DFT results

When tetragonal (P42/nmc) Hf0.5Zr0.5O2 with Ho on 12.5% of the cation sites and compensating vacancies on 3.12% of the O sites (stress-free, one quasi-random Hf14Zr14Ho4O62 cell) is calculated with r²SCAN+rVV10, the mean Bader net atomic charge on holmium is 2.23 e, the mean Bader net atomic charge on hafnium is 2.73 e, the mean Bader net atomic charge on zirconium is 2.69 e and the mean Bader net atomic charge on oxygen is -1.37 e.

We ran r²SCAN+rVV10 on tetragonal (P42/nmc) Hf0.5Zr0.5O2 with Ho on 18.8% of the cation sites and compensating vacancies on 4.69% of the O sites (stress-free, one quasi-random Hf13Zr13Ho6O61 cell) (remark: the tetragonal cell is distorted, and is tetragonal only on average; nearer to cubic than to tetragonal) and found that its mean Bader net atomic charge on holmium is 2.22 e, its mean Bader net atomic charge on hafnium is 2.73 e, its mean Bader net atomic charge on zirconium is 2.69 e and its mean Bader net atomic charge on oxygen is -1.37 e.